First-principles data

## VNi3N in Pm-3m
revPBE results
net magnetic moment: 0.55 μB/atom